According to ωB97M-V//ωB97X-D3(BJ), the gas-phase dissociative ionization e⁻ + ZrCl3(NCO) → ZrCl2(NCO)⁺ + Cl + 2 e⁻ (remark: not checked against measurements) has an Eth (thermochemical, 0 K) of 12.56 eV.

At the r2SCAN-D4//ωB97X-D3(BJ) level, WF(OH) → W(OH) + F (gas phase) (remark: not checked against measurements; a ground state's spin is unsure) shows a bond strength (BDE, 0 K) of 6.35 eV.

According to harmonic transition-state theory on rev-vdW-DF2, surface decomposition of CH2OH* to CHOH* + H* on the Si termination of TaSi2(10-12) (remark: this method missed its lab check on barriers) has a log10 of the rate constant of the forward reaction in s⁻¹ at 200 °C of 2.8, a log10 of the rate constant of the forward reaction in s⁻¹ at 300 °C of 4.6 and a log10 of the rate constant of the forward reaction in s⁻¹ at 400 °C of 6.0.

At the r2SCAN-D4//ωB97X-D3(BJ) level, the prereaction complex for gas-phase formation of Pt(SiH3)2(PF3)3 from Pt(PF3)3 and Si2H6 by oxidative addition (OA) (2S+1 = 1) (remark: not checked against measurements) shows an enthalpy minus the summed enthalpies of the isolated reactants, all at 298 K of -44.4 kJ mol⁻¹.